First-principles data

| Formula | Space group | Functional | Volume per atom [Å³/atom] |
|---|---|---|---|
| Sr$_{2}$CaMgCu$_{4}$P$_{4}$ | #12 | PET-OMAD-S (machine-learned potential) | 18.2 |